DFT results

Calculations on ZrAs2O6F2 (space group P-3m1) (-1.2% uniaxial deformation along [0001]) with HSE06+D3 yield a computed Eg (direct) of 5.861 eV, a strain energy of 0.290 meV atom⁻¹ and an axial stress under uniaxial loading (tensile positive) of -0.124 GPa.

With r²SCAN, we obtain for half-Heusler NiErSb (space group F-43m) (+2% biaxial strain parallel to (110)) a density of electronic states g(E) within roughly 0.2 eV on either side of the Fermi level of 2.071 states/eV per atom, an average electron speed at the Fermi level of 0.174 10⁵ m/s, a spin polarization ratio near the Fermi energy of -98.94 %, a largest local magnetic moment (spin contribution) of 2.938 Bohr magnetons, a strain energy of 9.752 meV atom⁻¹ and an average in-plane stress (σxx + σyy)/2 (tensile > 0) of 3.558 GPa.